First-principles data

With HSE06-D3(BJ), we obtain for the band of the O-H stretch of weakly hydrogen-bonded OH bonded to Si (the lower in wavenumber of 2 such; 4 modes per cell) on alpha-cristobalite SiO<sub>2</sub> (101) surface carrying 4.9 × 10¹⁴ single silanols/cm² (1.6 nm² cell) a mean length of the stretching bonds of 0.964 Å.